Crystal; Space group; System; Method; Remark; Result
SnPb2TeSe2; Cm, no. 8; -; hybrid DFT (HSE06); -; computed band gap 0.59 eV
PtFeCr2Zr8; C222, no. 21; -; PBEsol+DMFT; -; "largest lasting moment of a d shell in the paramagnet 1.162 μB; largest instantaneous moment of a d shell 2.357 μB; mass enhancement of the quasiparticles 1.356"
VSr3N3; Cmcm, no. 63; neutral Sr vacancy (site 1 of 2), 28-atom cell; r2SCAN+rVV10; -; "net spin moment of the cell 2 μB; largest spin moment on one atom 0.466 μB"
CuPdCs2Cl6; I4/mmm, no. 139; neutral Cs self-interstitial, 30-atom cell; optPBE-vdW; -; density of states within about 0.4 eV of the Fermi level 0.228 states/eV per atom
Cu2HgSiS2Se2; Fmm2; -; PET-OMAD-S (machine-learned potential); -; bulk modulus 72 GPa
BeCdSe2; Pmn21; -; DFT-PBEsol; -; elastic Debye temperature 271.3 K
HfTi4N4; I4/m; neutral Ti vacancy, 36-atom cell; DFT (r2SCAN); -; "mean outward shift of the defect site's first shell of neighbours 0.067 Å; largest shift of a host atom 0.110 Å"
FrSnAs; P63mc; (10-10) surface, 3.7 Å film; BEEF-vdW; doubtful: it includes the strain energy of another functional's geometry; surface energy 0.32 J/m²
L12 Rh3Ti; -; Mn substitutional on Ti, 1 in 8; DFT (r2SCAN); -; "density of states within about 0.4 eV of the Fermi level 0.856 states/eV per atom; spin polarisation near the Fermi level 4.88 %; net spin moment of the cell 2.571 μB; largest spin moment on one atom 3.844 μB"
wurtzite InN; P63mc; Ag substituting for In, 1 in 18; DFT (r2SCAN); -; "lattice constant a 3.552 Å; lattice constant c 5.722 Å; mean distance from the doped site to its 4 nearest neighbours 2.235 Å; change in volume per atom 0.262 %"
Al3Ni3PtCo; P4mm, no. 99; neutral Al vacancy (site 1 of 3), 32-atom cell; DFT (r2SCAN); -; "mean outward shift of the defect site's first shell of neighbours -0.145 Å; largest shift of a host atom 0.280 Å"
Cs2Po5; C2/m, no. 12; -; hybrid DFT (HSE06); -; computed band gap 0.00 eV
NaKGe2As2 (11-20); P3m1, no. 156; 7.6 Å film; HSE03; -; ionization potential 3.29 eV
Sn3GeS4Se4; -; neutral S antisite on the Se site (site 3 of 4) in a sheet, 36-atom cell; hybrid DFT (HSE06); -; "computed widest gap near the Fermi level 1.302 eV; computed gap between filled and empty levels 1.302 eV"
AuPd3 (100); I4/mmm, no. 139; 3.9 Å film; DFT (LDA); -; work function 5.68 eV
Ga3Zn3Hf; R-3m, no. 166; -; DFT (r2SCAN); -; "density of states within about 0.4 eV of the Fermi level 0.263 states/eV per atom; shear modulus (Hill average) 51.73 GPa; Young's modulus (Hill average) 129.7 GPa; elastic constant C11 189.0 GPa; elastic constant C12 57.08 GPa; elastic constant C13 38.33 GPa"
InZnRh4Sc2; C2/m, no. 12; -; HISS; -; computed band gap 0.00 eV
TaNO; C2/m, no. 12; Ir substitutional on Ta (next to 3 N and 3 O), 1 in 12; DFT (r2SCAN); -; substitution energy 8.02 eV
Al5As3Se3; Pm, no. 6; neutral Se vacancy (2-fold site), 33-atom cell, from the pure elements; DFT (r2SCAN); -; defect formation energy 2.73 eV
CuAuRh2Sc4; R-3m, no. 166; -; PET-MAD-S 1.6 (machine-learned potential); -; lowest optical phonon at the zone centre (negative if imaginary) 68.85 cm⁻¹
V2Nb3TaC3; P3m1, no. 156; neutral C vacancy (next to 3 Ta and 3 V), 36-atom cell, from the pure elements; r2SCAN+rVV10+SOC; doubtful: it includes the strain energy of another functional's geometry; defect formation energy 3.32 eV
ZnCo4 (100); I4/m, no. 87; 8.3 Å film; DFT (r2SCAN); -; "mean distance to the nearest neighbour 2.414 Å; distance between the film's outermost nuclei 7.577 Å; shortest distance between two atoms 2.350 Å"
Pd5Fe4; I4/mmm, no. 139; -; DFT (r2SCAN); doubtful: the cell's symmetry or starting geometry may have kept it from a lower structure; energy of formation -0.10 eV per atom
FeLa2LiO6; R-3, no. 148; Br substitutional on Fe, 1 in 4; optB88-vdW; "not the ground state; doubtful: it includes the strain energy of another functional's geometry"; substitution energy 5.85 eV
Ag6Cu; R-3; (10-11) surface, 14.2 Å film; EAM (force field); -; surface energy 1.17 J/m²
La2SeF2Cl2; R-3m, no. 166; -; DD-PBE0; -; "computed widest gap near the Fermi level 4.394 eV; computed gap between filled and empty levels 4.394 eV"
LaBa3O4 (010); C2/m, no. 12; 7.5 Å film; BEEF-vdW; -; work function 2.86 eV
Mg4La2IrRh; Amm2; -; HSE12s; -; density of states within about 0.2 eV of the Fermi level 0.562 states/eV per atom
WTaS3Se; -; sheet; DFT (r2SCAN); -; density of states within about 0.4 eV of the Fermi level 0.379 states/eV per atom
AuMgSb; -; (110) film, about 11 Å thick (on the ordered crystal's own axes), with Sn for the outermost Mg; DFT (r2SCAN); doubtful; density of states within about 0.2 eV of the Fermi level 0.248 states/eV per atom
GaNiV (10-10); P63/mmc, no. 194; 10.7 Å film; hybrid DFT (HSE06); doubtful: it includes the strain energy of another functional's geometry; surface energy 2.15 J/m²
ZnLaPO (100); P4/nmm, no. 129; 12.0 Å film; hybrid DFT (HSE06); -; ionization potential 4.16 eV